Calculated properties

Crystal & System & Functional & Remark & Result \\
\hline
α-cristobalite SiO2(101) with 4.9 single silanols per nm² & reaction O-H* + Mo(PhEt)2 → O-Mo(PhEt)(PhEt·H)* (Mo(PhEt)2 = bis(ethylbenzene)molybdenum), 1.63 nm² cell & rev-vdW-DF2//r2SCAN+rVV10 & r2SCAN+rVV10 missed its lab check on barriers; a lower path may exist & activation barrier (from the adsorbed state) 1.41 eV; transition-state energy (relative to the separated reactants) 0.54 eV \\
β-Si3N4(0001) with 6.0 OH and 6.0 NH per nm², carrying the product of O-H* + Ru(dmpd)2 → O-Ru(dmpd)* + Hdmpd & reaction Ru(dmpd)* + H2 → RuH* + Hdmpd, 1.50 nm² cell & rev-vdW-DF2//r2SCAN+rVV10 & not checked against measurements; a spin crossing wasn't calculated; the precursor's own reaction is doubtful; the saddle may be that of another motion; the slab has a lower form & activation barrier (from the adsorbed state) 0.41 eV; transition-state energy (relative to the separated reactants) 0.21 eV \\
Si(100)-(2×1), with one H on each dimer atom & reaction C4H10O3P* + H2 → BuPO3H2 + H* at a full inhibitor layer of butylphosphonic acid (bound by BuPO3H2 + H* → PC4H10O3* + H2; 5.1 per nm²), 1.18 nm² cell & rev-vdW-DF2//r2SCAN+rVV10 & r2SCAN+rVV10 missed its lab check on layers' densities and losses; from a constrained structure, not a true saddle & activation barrier (from the adsorbed state) 2.63 eV; transition-state energy (relative to the separated reactants) 2.57 eV \\
clean TiN(100) surface & reaction WOCl4 → WOCl3* + Cl* at a full inhibitor layer of butanethiol (bound by BuSH → C4H9S* + ½ H2; 5.6 per nm²), less one molecule per cell,, supercell area of 1.78 nm² & r2SCAN+rVV10 & not checked against measurements; other bonds change too; the adsorbed precursor is ionized, so this holds only at about one per cell; the inhibitors move aside, over an unknown barrier; the reference layer relaxed to a lower form; the top may be a constrained point on the way into the layer & activation barrier (from the adsorbed state) 0.77 eV \\